First-principles data

Task: estimate the r2SCAN result for cubic Ba<sub>2</sub>ZrPdO<sub>6</sub> in Fm-3m, no. 225.
Answer: volume 13.8 Å³ per atom

Task: estimate the LDA result for KNaCu2Se2 in P-3m1 (-3% biaxial strain in the (0001) plane).
Answer: volume 19.9 Å³ per atom

Q: What does LAK give for trigonal InGa<sub>4</sub>AlN<sub>6</sub> in P3m1, no. 156?
A: The volume is 12.3 Å³ per atom.

Task: estimate the HISS+SOC result for hexagonal ZnTa<sub>3</sub>B<sub>8</sub> in P6/mmm, no. 191.
Answer: volume 9.1 Å³ per atom